DFT results

Calculations on a nanosheet of Hf2Pt3S7Se3 with DFT (r2SCAN) (remark: doubtful) yield a VBM depth below vacuum of 5.72 eV. With PET-MAD-S 1.6 (machine-learned potential), we obtain for the (0001) surface of TaRh3 [R-3m] (17.7 Å film) a γ_surf of 2.58 J/m². With DFT (r2SCAN), we obtain for a S-for-N substitution in tetragonal tantalum nitride [I4_1md] (1 in 18) a cell parameter a of 2.924 Å, a c of 10.32 Å, a ⟨dNN⟩ (dopant site, 6-fold coordination) of 2.346 Å and a volume change per atom of 2.387 %. Calculations on the (11-20) surface of RbCeSe2 [R-3m] (4.3 Å film) with MS1 yield a largest local spin magnetic moment μ_spin of 0.938 μB.